Calculated properties

Cl-Si(100)(2×1) with one Si-Cl bond on each dimer atom, recoil ejection of Cl from the surface, kick 25° from the outward normal at a random open azimuth to the Cl atom, which has 1 Cl-Si bond to the surface and is outermost, 1.18 nm² cell at 0 K by r²SCAN molecular dynamics (remark: this method missed its lab check on differences between elements' cohesive energies; from the kinematics of one elastic head-on hit from behind, so not a sputtering threshold) -> E_min for He ions to deliver the threshold recoil 13.6 eV, E_min for Ne ions to deliver the threshold recoil 5.37 eV, E_min for Ar ions to deliver the threshold recoil 4.98 eV, E_min for Kr ions to deliver the threshold recoil 5.94 eV, E_min for Xe ions to deliver the threshold recoil 7.41 eV, electron energy at which the maximum energy transfer T_max equals the threshold recoil energy 74.7 keV